When a (11-20)-oriented BaAg2 surface [No. 191] (7.2 Å film) is calculated with optB88-vdW (remark: doubtful: it includes the strain energy of another functional's geometry), the surface energy σ is 0.72 J/m2.
When the (100) surface of neptunium diarsenide (NpAs2) [No. 129] (3.9 Å film) is calculated with PET-OMat-S (machine-learned potential), the surface energy σ is 1.01 J/m2.